First-principles data

We ran PBEsol on Li5CSe2 (C2/m) and found that its heat of formation is -0.91 eV per atom.
When BaI2 (Pnma) is measured, the formation enthalpy is -602 kJ/mol, or -2.08 eV/atom (298 K). We ran r2SCAN on orthorhombic BaI2 (Pnma) and found that its heat of formation is -2.09 eV per atom.
We ran PBE on Mg6As2O11 (P-1) and found that its G-modulus is 61 GPa and its E is 156 GPa.
We ran r2SCAN on TbTlTe4 (P4/nbm) and found that its heat of formation is -0.83 eV per atom.
When KCuCl3 (P21/c) is measured, the formation enthalpy is -667 kJ/mol, or -1.38 eV/atom (single crystal, 298.15 K). We ran r²SCAN+rVV10 on potassium copper trichloride (Cmcm) and found that its heat of formation is -1.35 eV per atom.
When Ta4OsSiB2 (I4/mcm) is calculated with PBE, the total magnetic moment per atom is 0.00 Bohr magnetons per atom.
When Ga2ZnCuNiGd (Cmcm) is calculated with r²SCAN+rVV10, the atomic volume is 16.0 A^3/atom.
We ran r²SCAN+rVV10 on SnMn4Te5 (I4/mmm) and found that its total magnetic moment per atom is 0.00 Bohr magnetons per atom.
We ran r²SCAN+rVV10 on CrSe2O6 (P2_1/c) and found that its max. atomic moment is 1.76 μB, its Js is 0.20 T and its ferromagnetic stabilization energy relative to the lowest competing magnetic order is 8 meV per magnetic atom.
When CrKP2Se7 (C2) is calculated with r2SCAN, the density ρ is 3.76 g/cm3 and the cohesive energy of the solid is 3.15 eV per atom.
Measurements on FeSO4 (Cmcm) find an ordered moment of 4.1 μB (CrVO4 type, for Fe). We ran r²SCAN+U on alpha-ferrous sulfate and found that its max. atomic moment is 3.46 μB, its Js is 0.00 T and its ferromagnetic stabilization energy relative to the lowest competing magnetic order is -6 meV per magnetic atom.
When Fe3Sb (I4/mmm) is calculated with r2SCAN, the atomic volume is 14.0 A^3/atom.